Computed values

H2O adsorbed on Si(100)-(2×1), with one H on each dimer atom, coverage 0.85 per nm², intact
functional: r²SCAN+rVV10
closest nonbonded H···H contact between adsorbate and surface: 2.06 Å
maximum change in O–H bond length upon adsorption: 0.003 Å

Ta(NMe2)5 adsorbed on 4H-SiC(0001), with one OH on each top Si atom, coverage 1.02 per nm², intact
functional: r²SCAN+rVV10
remark: an idealized termination
closest nonbonded H···H contact between adsorbate and surface: 2.11 Å
maximum change in Ta–N bond length upon adsorption: 0.018 Å